Calculated properties

ordered FeIn$_{0.5}$Ga$_{1.5}$Se$_{4}$ (space group C2, no. 5) by r2SCAN (remark: doubtful: it includes the strain energy of another functional's geometry) -> energy of mixing from FeIn2Se4 and FeGa2Se4 in the I-42m structure 4.062 meV/atom